{"compound": "bare Ir(111) surface", "system": "N atom (bonded to 2 C and Ta, and to Ir of the surface; one of 2 alike) of intact adsorbed Ta(NtBu)(NEt2)3, coverage 0.63 per nm²", "method": "PBEsol ΔSCF on r2SCAN+rVV10 geometries", "remark": "its lab check passed, but had no case like this", "core-level N 1s binding energy (from the Fermi level, calibrated to one measured line) [eV]": 398.22}
{"compound": "Al vacancy near the interface of Si3N4 deposited on the polar faces of Al0.25Ga0.75N", "system": "3.9 Å into the Al0.25Ga0.75N from interface 2, the N face, (000-1), of Al0.25Ga0.75N against Si3N4, at a site bonded to 4 N", "method": "DFT-r2SCAN", "remark": "one site in one model; a nearby site is lower; a lower state of another sort isn't counted; the defect moves or rebonds away from this site; not converged with the cell's size; the same calculation in HSE06 missed its lab check", "transition level above valence band of Al0.25Ga0.75N (-2/-3) [eV]": 1.93}
{"compound": "borosilicate glass with four B to 15 Si (modelled as Si30B8O72)", "system": "one He atom, at one cell's bottleneck, in a ring of 8 Si and 8 O atoms, centred 2.14 Å from the nearest atom of the undisturbed glass, closest contact He to O 2.36 Å, at the transition state", "method": "r2SCAN+rVV10", "remark": "the glass is a bond-switching model", "harmonic wavenumber of the guest with the glass held still (highest mode) [cm-1]": 430, "harmonic wavenumber of the guest with the glass held still (2nd highest mode) [cm-1]": 170}
{"compound": "monoclinic Ga2O3", "system": "hafnium-oxygen pair (Hf_Ga–O_i), charge 0, spin 1/2, on the Ga site with 6 O at a mean 2.00 Å, about C1 symmetry, nucleus: Hf with 7 O at 2.04 to 2.22 Å, part of the defect, 2.08 Å from the atom with the most spin", "method": "DD-PBE0 on HSE06 geometries", "remark": "this charge is never the stable one", "net spin on the atom (in its Voronoi cell) [electrons]": -0.013}
{"compound": "amorphous InGaZnO4 with 6.9 OH per nm²", "system": "band of the bend of OH bonded to two Zn (the higher in wavenumber of 2 such; one mode per cell) at the reacting site before the step O-H* + O-ZnEt* → (O)2Zn* + C2H6 (earlier: ZnEt2 binds at O-H and loses Et as C2H6), 1.2 nm² cell", "method": "r2SCAN+rVV10", "remark": "not checked against measurements; one small patch, and a learned potential made the glass", "infrared intensity (per cell, field normal to the surface) [km/mol]": 0.4}
{"compound": "B4 ZnO", "system": "fluorine-nitrogen pair (F_O–N_O), charge +1, Cs symmetry, local vibrational mode: the only one", "method": "DFT-r2SCAN", "share of the mode's kinetic energy (on the defect's N)": 0.87, "share of the mode's kinetic energy (on a Zn 1.90 Å from the defect's N)": 0.05, "share of the mode's kinetic energy (on a Zn 1.92 Å from the defect's N)": 0.03, "angle of the motion from the c axis (for the defect's N) [degrees]": 38}
{"compound": "the reactant complex of the gas-phase protolysis Ru(OH)Cl(CO)3 + H2O → Ru(OH)2(CO)3 + HCl", "system": "singlet", "method": "r2SCAN-D4//ωB97X-D3(BJ)", "remark": "not checked against measurements", "enthalpy at 298 K relative to the separated reactants [kJ/mol]": -93.3}
{"compound": "cubic Ta", "space_group": "Im-3m", "system": "random substitution of tantalum by tin, 12.0 per 100 lattice sites, atoms at rest, averaged over directions", "method": "LDA + Kubo-Greenwood on PBEsol geometries", "residual resistivity [μΩ cm]": 77.2, "residual resistivity per defect concentration [μΩ cm per % of sites]": 6.4}
{"compound": "VSi2", "space_group": "P6222", "system": "He trapped at a vacancy of Si", "method": "DFT-r2SCAN", "remark": "not checked against measurements", "log10 of the vacancies per host atom needed to trap half of the He (100 °C)": -44.2, "log10 of the vacancies per host atom needed to trap half of the He (400 °C)": -24.6, "log10 of the vacancies per host atom needed to trap half of the He (800 °C)": -15.4}
{"compound": "AuAl2", "space_group": "Fm-3m", "system": "Zr on Al's site, rich limits set by the pure elements or spontaneous vacancies, ignoring other compounds", "method": "PBEsol on r2SCAN geometries", "remark": "not checked against measurements", "solution energy (Au-rich, Zr from bulk Zr) [eV]": 0.00, "solution energy (Al-rich, Zr from bulk Zr) [eV]": 0.68}
{"compound": "zinc blende BN", "system": "oxygen-sulfur pair (O_N–S_N), in its lowest form at each charge", "method": "DFT-r2SCAN", "remark": "not checked against measurements", "lowest principal value of the elastic dipole (positive if it expands the crystal) (charge 0) [eV]": 11.8, "middle principal value of the elastic dipole (positive if it expands the crystal) (charge 0) [eV]": 26.5, "highest principal value of the elastic dipole (positive if it expands the crystal) (charge 0) [eV]": 58.5}
{"compound": "bare monoclinic ZrO2(-111)", "system": "I atom (in I3Ti; bonded to Ti) of reacted TiI4 (split into I3Ti (on O and Zr) and I (on Zr)), coverage 0.75 per nm²", "method": "HSE06 ΔSCF on r2SCAN+rVV10 geometries", "remark": "its lab check passed, but had no case like this; other products may be lower", "core-level I 3d5/2 binding energy (from the vacuum level of the adsorbate-free surface, calibrated to one measured line) [eV]": 624.00}